First-principles data

compound & symmetry & case & functional & remark & ΔE_sub [eV] \\
\hline
Sr3Ir4Ga4 & I-42m & Ge_Ga center, substituted fraction x = 1/12 & HSE06 & - & -0.26 \\
Cd2Si2PAs3 & C2 & S substituting for P, 1 in 4 & PBEsol & - & 0.40 \\
Zr3Ir4 & R-3 & Zn substituting for Ir (14-fold site), 1 in 16 & PBEsol & - & 0.19 \\
NaAg3S2 & Fd-3m & Ni substituting for Ag, 1 in 12 & MACE-MPA-0 (machine-learned potential) & - & 0.42 \\
Sn2GeSi9 & P1 & In_Sn center (next to 2 Ge and 2 Si), substituted fraction x = 1/4 & r2SCAN & doubtful & 0.33 \\
infinite-layer SrCuO2 & P4/mmm & Er substituting for Sr, 1 in 8 & PBEsol & doubtful & -2.19 \\
Ti2NbZn & P4/mmm & vanadium substitutional on Nb, substituted fraction x = 1/8 & PBEsol & - & 0.28 \\
alpha-Ta2C & P-3m1 & Cr_Ta center, substituted fraction x = 1/18 & PET-OMat-S (machine-learned potential) & - & 1.32 \\
A15 Ti3Pt & - & Zn_Ti center, substituted fraction x = 1/24 & r2SCAN+SOC & doubtful: it includes the strain energy of another functional's geometry & 0.48 \\
Ca3Pd2 & R-3 & La substituting for Ca (14-fold site), 1 in 18 & SevenNet-0 (machine-learned potential) & - & -0.18 \\
Ti8C4O3 & C2/m & Ge_C center (site 3 of 3), substituted fraction x = 1/8 & HSE06 & - & 4.38 \\
V4AuC2S & P-6m2 & Ti substituting for V (site 2 of 2), 1 in 16 & r2SCAN+rVV10 & - & -0.88 \\